Calculated properties

[r²SCANh] Ti₃Sn₇O₂₀ (Cmmm): calculated least direct gap = 3.38 eV, calculated band gap with spin-orbit coupling = 3.38 eV, density = 6.25 g/cm³, energy above competing phases = 30 meV/atom
[hybrid DFT (HSE06)] BaCu₂S₂ (I4₁/amd): calculated least direct gap = 2.71 eV, calculated band gap with spin-orbit coupling = 2.69 eV; vs measured: BaCu2S2 (α, Pnma): band gap 2.3 eV